Simulation summary

Task: estimate the DFT-HSE06 result for BaZnGeSe4 in Ama2.
Answer: aa component of the lattice thermal conductivity tensor at 300 K (phonon Boltzmann equation, DFT-HSE06) 1.04 W/mK, lattice contribution to the thermal conductivity along b at 300 K (Boltzmann transport, HSE06 hybrid functional) 1.09 W/mK, BTE-predicted c-direction phonon thermal conductivity κ_ph at 300 K in HSE06 2.51 W/mK, mean free path above which phonons carry half of the heat at 300 K (Boltzmann transport, HSE06) 20.2 nm, HSE06-BTE average κ_lat at 300 K with no isotope scattering 1.57 W/mK and four-phonon scattering fraction for heat-carrying phonons at 300 K (BTE, HSE06) 7.8 %

Task: estimate the anisotropic Eliashberg theory in r2SCAN result for NiPd3Si4 in P21/m, No. 11.
Answer: anisotropic Eliashberg T_c (r2SCAN) 0.2 K

Q: What does the Boltzmann equation for a metal (on r2SCAN's electron-phonon coupling, with PBEsol's spin-orbit correction) give for TiNiIr2 in P4/mmm, No. 123?
A: The electron λ_mfp (300 K, r2SCAN, any SOC correction applied) is 9.0 nm, the phonon contribution to the electrical resistivity at 300 K at the r2SCAN level, with any spin-orbit coupling (SOC) correction included is 12.96 micro-ohm cm, the r2SCAN resistivity of a square wire of width 8 nm at 300 K, including any spin-orbit correction is 21.0 micro-ohm cm, the Drude relaxation time at 300 K (r2SCAN, with any spin-orbit correction) is 15.3 fs, the ratio of the resistivity along the least conductive direction to that along the most conductive is 1.69 and the smallest principal value of the phonon-limited resistivity tensor at 300 K is 11.20 micro-ohm cm.

Q: What does Ziman's formula (on r2SCAN's electron-phonon coupling, with PBEsol's spin-orbit correction) give for NaZr3Te6 in P-31m, No. 162 (spin-orbit: if heavy)?
A: The relative increase in electron-phonon resistivity with temperature at 300 K in r²SCAN (spin-orbit correction included, if any) is 0.344 % per K.

Task: estimate the Boltzmann equation in r2SCAN result for Sc2GaTe in Cmcm, No. 63.
Answer: off-diagonal share of the lattice thermal conductivity at 300 K from r2SCAN Boltzmann transport 1.66 % and r2SCAN BTE mode-averaged phonon linewidth normalized by frequency at 300 K 0.94 %

Q: What does DFT-r2SCAN give for Sc6N5 in C2/m, No. 12?
A: The r2SCAN electron-phonon resistivity at 300 K in the lowest-resistivity direction, including any SOC correction is 16.33 micro-ohm cm.

Task: estimate the linear response in r2SCAN result for NdNiPt2Si in P4mm.
Answer: electron-phonon coupling constant 0.34

Q: What does DFT-r2SCAN give for Na2ZnIn3 in R-3m, No. 166?
A: The net magnetization is 0.00 μ_B/atom.

Task: estimate the r2SCAN+U with the gap of HSE06, with independent particles result for orthorhombic Mn3V2O8.
Answer: extinction coefficient k of the film at 365 nm 0.41 and film RI at 365 nm 2.93

Task: estimate the DFT-r2SCAN result for YRuO4 in P21/c.
Answer: mean atomic volume 12.0 Å^3/atom

Task: estimate the Meep, on r2SCAN with the gap of HSE06 result for CaTe3O8 in C2/c, No. 15.
Answer: flat-lens zone efficiency at λ = 365 nm 76.9 %

Q: What does DFT-r2SCAN give for ZrNi4Zn in F-43m, No. 216?
A: The ρ is 8.60 g cm⁻³, the energy above the convex hull of competing phases is -21 meV atom⁻¹, the cohesive energy is 4.70 eV per atom and the electronic density of states at the Fermi level N(E_F) is 0.57 per eV per atom.

Task: estimate the r2SCAN, from the optical spectrum result for ScRuSn in I4/mmm, No. 139.
Answer: Drude plasma frequency 3.18 eV

Task: estimate the r2SCAN+rVV10 result for Heusler ScCu2In in Fm-3m, No. 225.
Answer: net magnetization 0.00 μ_B/atom

Q: What does DFT-r2SCAN give for Ba4OF6 in P42/nmc, No. 137?
A: The shear modulus of elasticity is 21 GPa and the E-modulus is 55 GPa.

Q: What does DFT-HSE06 give for orthorhombic perovskite NdScO3?
A: The aa component of the lattice thermal conductivity tensor at 300 K (phonon Boltzmann equation, DFT-HSE06) is 4.75 W/mK, the lattice contribution to the thermal conductivity along b at 300 K (Boltzmann transport, HSE06 hybrid functional) is 4.76 W/mK, the BTE-predicted c-direction phonon thermal conductivity κ_ph at 300 K in HSE06 is 5.52 W/mK, the mean free path above which phonons carry half of the heat at 300 K (Boltzmann transport, HSE06) is 75.8 nm, the HSE06-BTE average κ_lat at 300 K with no isotope scattering is 5.05 W/mK and the four-phonon scattering fraction for heat-carrying phonons at 300 K (BTE, HSE06) is 8.9 %.

Q: What does DFT-r2SCAN give for HfIrCu in Cmcm?
A: The bulk elastic modulus is 196 GPa.

Q: What does DFT-r2SCAN give for SrCaZn in P4/nmm, No. 129?
A: The ρ is 3.17 g cm⁻³, the energy above the convex hull of competing phases is 27 meV atom⁻¹, the cohesive energy is 1.92 eV per atom and the electronic density of states at the Fermi level N(E_F) is 0.85 per eV per atom.

Q: What does AMSET without the carriers' screening of phonons (r2SCAN's bands fitted to HSE06's, with spin-orbit coupling) give for Ag2MgGeS4 in I-4, No. 82?
A: The electron mobility at 900 K (AMSET) is 40 cm²/(V s), the (S²σ)_max (n-type, T = 900 K, AMSET) is 4.5 μW/(cm K²), the AMSET-predicted Seebeck coefficient α at 900 K for 10¹⁹ cm⁻³ electron doping is -257 μV K⁻¹, the ZT at optimal n-type doping (T = 900 K, assumed κ_L) is 0.33, the AMSET electron mobility along the second-best axis at 900 K is 38 cm²/(V s) and the intrinsic electron–polar-phonon scattering rate at 900 K is 144.7 per ps.

Task: estimate the DFT-r2SCAN result for NaGeSbTe3 in P3m1.
Answer: r2SCAN λ_ep at a hole doping of 0.1 h⁺/atom 0.65, logarithmic average frequency of the Eliashberg function α²F(ω) from r2SCAN with 0.1 doped holes per atom 7.2 meV, anisotropic T_c at a doping of 0.1 holes per atom (r2SCAN) 2.4 K and superconducting T_c at 0.1 holes/atom (r2SCAN) 2.3 K

Q: What does r2SCAN+U give for LiCaUF8 in I-4 (remark: the magnetic order is undecided)?
A: The net magnetization is 0.09 μ_B/atom.

Task: estimate the DFT-r2SCAN result for Sc3GeN2 in P63/mmc, No. 194.
Answer: shear modulus of elasticity 109 GPa and E-modulus 263 GPa

Q: What does r2SCAN+rVV10 give for the (001) facet of Ge2Te3 in C2, No. 5?
A: The E_vac − E_VBM is 5.31 eV.

Task: estimate the DFT-r2SCAN result for SrY4Se5 in R-3m, No. 166.
Answer: rms group velocity of electrons at the Fermi energy 5.94 10⁵ m/s

Q: What does DFT-r2SCAN give for the (111) surface of Y5Ge6 in Cmmm?
A: The workfunction is 3.76 eV.

Task: estimate the DFT-r2SCAN result for Ga8BiAs7 in F-43m, No. 216.
Answer: lattice thermal conductivity κ_a at 300 K from r2SCAN BTE calculations 18.44 W/mK, b-axis lattice thermal conductivity at 300 K from the Boltzmann transport equation with r2SCAN 18.44 W/mK, c-axis lattice thermal conductivity at 300 K from the Boltzmann transport equation with r2SCAN 18.44 W/mK, mean free path above which phonons carry half of the heat at 300 K (Boltzmann transport, r²SCAN) 112.7 nm, κ_L (avg., isotopically pure, 300 K, r2SCAN-BTE) 18.68 W/mK and r2SCAN BTE 4ph share of heat-carrying phonon scattering at T = 300 K 9.3 %

Q: What does DFT-r2SCAN give for NaNiIO6 in P312, No. 149?
A: The enthalpy of formation is -0.84 eV per atom.

Task: estimate the DFT-r2SCAN result for ErRh2B2C in I4/mmm, No. 139.
Answer: enthalpy of formation -0.67 eV per atom

Q: What does PBEsol, with HSE06's band energies give for CuPt-ordered Ga2AsP (remark: not converged)?
A: The τ_m (electrons) is 180 fs, the electron mobility along the highest-mobility axis (full matrix elements) is 2100 cm²/(V s), the basal-plane electron mobility (tetragonal, trigonal or hexagonal crystal) is 2100 cm²/(V s), the n-type weighted mobility μ_n(m_d*/m_0)^(3/2) is 130 cm²/(V s) and the μ_e ∥ c in a uniaxial crystal is 1300 cm²/(V s).

Q: What does r2SCAN+U give for Cd2Ni3O8 in C2/m, No. 12?
A: The r2SCAN+U phonon thermal conductivity in the a direction at 300 K from Boltzmann transport theory is 10.71 W/mK, the lattice contribution to the thermal conductivity along b at 300 K (Peierls–Boltzmann equation, r2SCAN with a Hubbard U correction) is 12.88 W/mK, the c-axis lattice thermal conductivity at 300 K from the Boltzmann transport equation with r2SCAN+U is 14.92 W/mK, the largest principal value of the r2SCAN+U BTE lattice thermal conductivity tensor at 300 K is 14.94 W/mK, the MFP above which phonons contribute half of κ_L at 300 K from the Boltzmann transport equation with r²SCAN+U is 73.2 nm and the κ_l,avg (300 K, isotopically pure, BTE, r²SCAN+U) is 12.89 W/mK.

Task: estimate the DFT-r2SCAN result for the (210) facet of Ca6SnO8 in Fm-3m, No. 225.
Answer: surface energy 1.29 J m-2

Q: What does DFT-r2SCAN give for Mg3Rh3Sn in R3m, No. 160?
A: The mean atomic volume is 17.2 Å^3/atom.